interstitial In in amorphous SiO2 (q = +1, mean over supercells) was studied in DD-PBE0 on r²SCAN geometries (remark: the same calculation in r2SCAN missed its lab check; a learned potential made the glass), where its overall barrier to travel 10 Å from the most stable position equals 0.81 eV. Within r²SCAN, C on O's site in a stack of amorphous HfO2 between TaN(001) electrodes (2.1 Å from the electrode's outer plane at interface 1, at a site bonded to 3 Hf + 1 Ta, 8.0×10¹³ per cm²) (remark: one site in one model; not checked against measurements) is found to have a ΔEf at the electrode Fermi energy (reference states: graphite, O2 molecule) of 5.06 eV. A P_As center in CuAu-ordered Ga0.5Al0.5As (ordered alloy) was studied in r²SCAN with HSE06 band edges, where its only stable charge state q equals 0.00 e. gaseous RhH(CO)3 (name: tricarbonylhydridorhodium) was studied in ωB97M-V without VV10//ωB97X-D3(BJ), where its dipole moment μ equals 0.82 D. Within LDA, multilayer MoS2 with 4 layers in AbA–BcB–CbC–BaB registry (registry given bottom first, anions in caps) (remark: not checked against measurements) is found to have an in-plane lattice constant held at the single-layer value of 3.120 Å, a Δφ (electrostatic potential in vacuum, above minus below) of -167.3 mV and an out-of-plane 2D polarization (positive upward) of -1.481 pC/m. interstitial B in the Ru(0001) subsurface (1.7 × 10¹⁴ B atoms/cm², most stable position in the 2.15–4.3 Å depth range) was studied in rev-vdW-DF2 (remark: this method missed its lab check on pure metals), where its reaction energy ΔE for BH3(g) → absorbed B + 3/2 H2(g) (ΔE < 0 exothermic) equals 0.14 eV and its relative energy vs. surface B equals 1.25 eV. The band of the umbrella of CH3 bonded to C (3 modes per cell) at the reacting site after the step N-H* + Hf(NEtMe)4 → N-Hf(NEtMe)3* + HNEtMe on α-cristobalite SiO2(101) slab bearing 4.9 NH2 per square nanometer of surface (1.6 nm² supercell) was studied in r²SCAN+rVV10 (remark: one of several forms of this termination; the product may have lower forms), where its contribution of the assigned motion to the band equals 75 %. A V_P center in InP (net magnetization 1 μB (q = 0), 0 μB (q = -1)) was studied in HISS (remark: one charge is never the lowest (negative U); from an extrapolated curve; such barriers missed their lab check, and real ones can be far lower), where its classical hole trapping barrier from configuration-coordinate potential energy curves, defect charge -1 before capture equals 0.70 eV. Within scalar-relativistic LDA, an isolated pair of neutral B and W atoms (lowest electronic state found, relative to the separate atoms) (remark: not checked against measurements; lacks spin-orbit coupling, which matters here) is found to have an E_int at R = 1.3 Å of 4.743 eV, an E_int at R = 1.4 Å of 0.752 eV, an E_int at R = 1.5 Å of -1.634 eV, an E_int at R = 1.6 Å of -2.830 eV and an E_int at R = 1.8 Å of -3.987 eV. an interstitial N2 molecule in 2:1:1 amorphous In-Ga-Zn oxide (ratio In:Ga:Zn) (site beside a cavity, molecular N2 when q = 0, metal-bonded through only one N, N–In bond length 2.43 Å, n-type limit with EF at the CBM, vs. N2 gas) was studied in HSE06 (remark: a learned potential made the glass; not checked against measurements; without dispersion; one site in one model), where its charged-state formation energy (q = 0) equals 2.13 eV. Within RPBE + transition-state theory with r²SCAN vibrations, a V_Si center in CoSi [P213, No. 198] (remark: the same calculation in r2SCAN missed its lab check on diffusion in compounds; the vibrations' electronic state is unsure) is found to have a lg D of the migrating defect, D in cm² s⁻¹, 300 °C of -9.4. the O-site N dopant in a-InGaZnO4 (3 K/ps quench) (O site, original bond lengths Ga–O 1.88 Å, Zn–O 2.02 and 2.10 Å, In–O 2.29 Å) was studied in DD-PBE0 (remark: a learned potential made the glass; not checked against measurements, and a related check on crystals missed; a single hole may be bound too weakly; one site in one model; includes a lasting rearrangement of the glass), where its (+/0) charge transition level below the CBM equals 0.64 eV and its (+/0) charge transition level above the VBM equals 2.89 eV. Within scalar-relativistic PBE0, the H–Sr pair (neutral atoms, isolated) (lowest electronic state found, relative to the separated-atom limit) (remark: not checked against measurements) is found to have an E_int at R = 0.6 Å of 65.64 eV, an E_int at R = 0.7 Å of 40.96 eV, an E_int at R = 0.8 Å of 26.58 eV, an E_int at R = 0.9 Å of 17.61 eV, an E_int at R = 1 Å of 11.73 eV and an E_int at R = 1.1 Å of 7.740 eV. A Re_Hf center in baddeleyite-type HfO2 was studied in G0W0@r²SCAN + r²SCAN relaxation energies (remark: spin-orbit coupling matters here, and is left out; less sure for a partly filled d or f shell; the host's gap may be too narrow; not converged with the cell's size; not checked against measurements), where its (3+/2+) charge transition level above the VBM equals 1.23 eV. Within r²SCAN+rVV10, an m-ZrO2 (111) slab in vacuum (P21/c, 8 cation layers) (4 H2O adsorbed on each surface per 49 Å² cell) (remark: not checked against measurements) is found to have a mean cation q_Bader (cation layer 1 from the surface, two-face average) of 2.68 e, a mean cation q_Bader (cation layer 2 from the surface, two-face average) of 2.67 e, a mean cation q_Bader (cation layer 3 from the surface, two-face average) of 2.67 e and a mean cation q_Bader (cation layer 4 from the surface, two-face average) of 2.67 e. Within HSE06 ΔSCF, an O atom (bonded to 2 Si at 1.63 to 1.64 Å with an angle of 147°; 2.7 Å from the defect's centre; 2.7 Å into the amorphous Si4O5N2 from the interface) at a Si dangling bond (backed by three Si, a model of the Pb1 centre) with added OH (charge 0; 0.1 Å into the amorphous Si4O5N2 from the interface) in a stack of Si4O5N2/Si(001) (remark: atoms' shifts narrowly missed their lab check; one small model of the interface) is found to have an oxygen 1s binding energy minus its average over the interior of the amorphous Si4O5N2 lacking the defect of 0.05 eV. Within HSE06, a Ga vacancy near the interface of Al2O3 on GaN(0001) (0.8 Å deep in GaN from interface 1, the Ga-polar (0001) face of GaN in contact with Al2O3, coordinated by 3 N and 1 O) (remark: one site in one model; a metastable level; a broken-symmetry spin state; this method missed its lab check) is found to have a vertical trap level above EV of GaN, charge state 0 → -1 of 1.78 eV, a lattice relaxation energy following the vertical 0 → -1 transition of 0.65 eV, a vertical trap level above EV of GaN, charge state -1 → 0 of 0.43 eV, a lattice relaxation energy following the vertical -1 → 0 transition of 0.70 eV and a ΔQ (0/-1) of 2.1 amu^½ Å. Within r²SCAN, monoclinic (P21/c) ZrO2 with Ni on 3.12% of the cation sites and compensating vacancies on 1.56% of the O sites (stress-free, one quasi-random Zr31NiO63 cell) (remark: not checked against measurements) is found to have a ΔE vs. Pca2_1 of -44.8 meV per formula unit. Within HISS, a silicon dangling bond back-bonded to three silicon atoms near the interface of HfSiO4 with Si(001) (0.5 Å into the Si from interface 2, the lower (001) face of Si against HfSiO4, total charge 0, reaction: Si-H → bare Si + H in a nearby bond) (remark: one path at one site in one model; the same calculation in HSE06 missed its lab check) is found to have a forward barrier height of 2.79 eV, an activation energy of the reverse reaction of 0.70 eV and an energy of the final state relative to the initial state of 2.08 eV. wurtzite GaN with Sc on 50% of the cation sites ((0001) film at 0% biaxial strain, one quasi-random Ga24Sc24N48 cell, lowest unconstrained path found for polarization reversal in 48 formula units) was studied in r²SCAN (remark: not checked against measurements), where its polarization switching barrier equals 64.6 meV per formula unit. Within HISS, N on O's site in amorphous Ga-Zn oxide (Ga:Zn = 1:1) (at an O site originally bonded to Ga at 1.91 Å, Zn at 1.98 Å, Zn at 2.00 Å, Zn at 2.02 Å) (remark: a learned potential made the glass; not checked against measurements, and a related check on crystals missed; one site in one model) is found to have a V_O filling energy per ½N2 (charge 0 vacant, -1 occupied, εF at the CBM, negative if energy is released) of -0.98 eV and a V_O filling energy per ½N2 (charge +2 vacant, -1 occupied, εF at the CBM, negative if energy is released) of -0.70 eV. Within DLPNO-CCSD(T)/CBS//B3LYP-D4 plus ωB97M-V/SMD solvation, the aqueous cleavage of the Ge-O bond of GeH3-OH by H2O2 (keeping its O-O bond) (3 further explicit waters, etchant at 1 mol/L, an alternative to the lowest path found, associative path) (remark: this method missed its lab check; rough, as a constrained structure stands in for a saddle) is found to have a Gibbs free energy barrier at 25 °C (largest rise from the reactants or any preceding minimum) of 112.1 kJ/mol. The band of the symmetric Mo-O stretch of O bonded to three Mo (mixed with the motion of the slab's own bonds; 8 modes per cell) on Mo(110), with half a layer of O in threefold hollows (2×1) (1.1 nm² supercell) was studied in PBEsol, where its mean length of the bonds involved in the stretch equals 2.041 Å. The band of the C-H stretch of CH3 bonded to N (the 3rd highest in wavenumber of 3 such; 3 modes per cell) at the reacting site after the step N-H* + SiMe2(NMe2)2 → N-SiMe(NMe2)2* + CH4 on (0001)-oriented β-Si3N4 with 6.0 NH2 and 6.0 NH surface species per nm² (1.5 nm² supercell) was studied in PBEsol (remark: not checked against measurements; the product may have lower forms; rough, from few k-points), where its sum of the two in-plane components of the infrared intensity per cell equals 240 km/mol.